Computed values

ordered Sn₀.₅Ge₀.₅Sb₂Te₄ (No. 8) by PBE+D3(BJ) -> mean bond length at the Sb site for 6-fold coordination 3.081 Å